Calculated properties

c-elemental silicon, nitrogen-aluminum pair (N_Si–Al_Si), charge -1, spin 1/2, about Cs symmetry, nucleus: N with 2 Si at 1.79 Å and 1 Al at 1.95 Å, part of the defect, 3.03 Å from the atom with the most spin; HSE06; nitrogen-14 hyperfine interaction tensor eigenvalue closest to zero: 34.4 MHz; intermediate-magnitude principal value of the ¹⁴N hyperfine tensor: 34.4 MHz; A(¹⁴N) principal value (largest in magnitude): 43.3 MHz; core-polarization correction to the ¹⁴N Fermi-contact hyperfine coupling: -2.35 MHz
reaction H2* → 2 H* on Al-terminated RuAl(100); harmonic transition-state theory on optB88-vdW//rev-vdW-DF2 (remark: the same calculation in rev-vdW-DF2 missed its lab check on barriers); 200 °C forward rate constant, log10(k/s⁻¹): 0.9; 300 °C forward rate constant, log10(k/s⁻¹): 2.4; 400 °C forward rate constant, log10(k/s⁻¹): 3.4; common logarithm of the rate constant of the back reaction in s⁻¹ per site, at 300 °C and unit coverages: 1.4; log₁₀ of the surface reaction probability per collision from the gas phase at 300 °C: -9.2